PBE+D3(BJ) predicts that a two-dimensional crystal of 1T-platinum diselenide (2 layers) has a calculated Eg (direct) of 0.792 eV.